Computed values

formula; symmetry; method; result
monoclinic AlScYN₃; C2/m; hybrid DFT (HSE06); mean distance from Y to its 6 nearest neighbours 2.343 Å
monoclinic yttrium indium oxide; Cm; DFT (r2SCAN); "mean distance from Y to its 6 nearest neighbours 2.304 Å; mean distance from In to its 6 nearest neighbours 2.231 Å"